DFT results

| formula | space group | case | functional | remark | result |
|---|---|---|---|---|---|
| AlGaSb2 | P-4m2 | substitutional Gd impurity at the Ga site, ordered structure, atoms exchanged with the bulk elements | rev-vdW-DF2 with HSE06 band edges | the guest's 4f shell is frozen; not checked against measurements | formation energy with the Fermi level at midgap 0.23 eV; most stable charge state with the Fermi level at midgap 0.00 e |
| Al3GaP4 | P-43m | substitutional Sc impurity at the Ga site, ordered structure, atoms exchanged with the bulk elements | rev-vdW-DF2 with HSE06 band edges | not checked against measurements | formation energy with the Fermi level at midgap -0.55 eV; most stable charge state with the Fermi level at midgap 0.00 e |
| Ge4SSe3 | P-1 | substitutional P impurity at the Ge site, ordered alloy, Wyckoff position 2i, coordination 1 S + 2 Se, d_avg = 2.53 Å, Δμ = 0 relative to the pure elements | HSE06 hybrid DFT | not checked against measurements | formation energy with the Fermi level at midgap 1.10 eV; most stable charge state with the Fermi level at midgap 1 e; formation energy (charge +1, Fermi level at VBM) 0.37 eV; formation energy (charge -1, Fermi level at VBM) 2.18 eV |
| hafnium zirconate | P-1 | substitutional Pt impurity at the Hf site, ordered structure, atoms exchanged with the bulk elements | r²SCAN with HSE06 band edges | not checked against measurements | formation energy with the Fermi level at midgap 10.64 eV; most stable charge state with the Fermi level at midgap 0.00 e |
| rhombohedral BaTiO3 | R3m | interstitial Ag, with the pure elements as reservoirs | r²SCAN with HSE06 band edges | a lower state may be missing; not checked against measurements | formation energy with the Fermi level at midgap 5.39 eV; most stable charge state with the Fermi level at midgap 2 e |
| MgSe2Zn | P-4m2 | interstitial B, ordered alloy, at the chemical-potential limit that minimizes the defect formation energy, μ_B = 0 eV referenced to the element | r²SCAN+rVV10 with HSE06 band edges | a lower state may be missing; not checked against measurements | formation energy with the Fermi level at midgap 3.73 eV |
| zinc-blende cadmium monosulfide | F-43m | interstitial Au, using elemental reference phases for the atomic chemical potentials | r²SCAN with HSE06 band edges | a lower state may be missing; not checked against measurements | formation energy with the Fermi level at midgap 1.03 eV; most stable charge state with the Fermi level at midgap 1 e |
| AlInP2 | P-4m2 | substitutional Gd impurity at the Al site, using elemental reference phases for the atomic chemical potentials | rev-vdW-DF2 with HSE06 band edges | not converged with the cell's size; the guest's 4f shell is frozen; not checked against measurements | formation energy with the Fermi level at midgap -0.01 eV; most stable charge state with the Fermi level at midgap 0.00 e |